DFT results

| formula | symmetry | theory | result |
|---|---|---|---|
| IrCoSi | P6<sub>3</sub>/mmc | PBEsol | DOS within ~0.2 eV of E<sub>F</sub> 0.672 states/eV per atom |
| Ni2CuSn | Fm-3m | LDA | DOS within ~0.2 eV of E<sub>F</sub> 0.536 states/eV per atom; mean carrier speed at the Fermi energy 6.277 10⁵ m/s |